amorphous SiO2 with a surface OH density of 4.1 nm⁻², C atom (in C2H6Al; bonded to 3 H and Al; one of 2 alike) of reacted AlMe3 (split into C2H6Al (on O) and CH3 (on Si)), θ = 0.69 nm⁻²; r²SCAN ΔSCF on r²SCAN+rVV10 geometries (remark: not checked against measurements; one small patch, and a learned potential made the glass; the surface is metastable, as it has a lower form; other products may be lower); C 1s core-electron binding energy shift (ΔCEBE) relative to C attached to 3 H and Al in an isolated Al(CH3)3 molecule -0.62 eV; initial-state C 1s binding-energy shift vs. C bound to 3 H and Al in gas-phase trimethylaluminum 0.17 eV; final-state (screening) part of the C 1s shift (relative to C bonded to 3 H and Al in gaseous AlMe3) -0.79 eV